{"formula": "amorphous InGaZnO4 (cooled at 270 K/ps)", "case": "Zn atom (neighbours O at 1.86, 1.90 and 2.00 Å; nearest metal Ga at 3.03 Å; 2.63 Å from the defect) at interstitial H (charge +1; as a hydroxyl; nearest metals Zn at 2.4 Å, Zn at 2.6 Å, In at 2.7 Å, Ga at 3.0 Å and In at 3.0 Å)", "xc": "r2SCAN ΔSCF", "remark": "not checked against measurements; a learned potential made the glass; includes a lasting rearrangement of the glass; without the cell's charged background, about 0.2 eV higher per unit of positive charge", "Zn 2p core-level binding energy shift relative to the Zn average in the defect-free film [eV]": 0.41}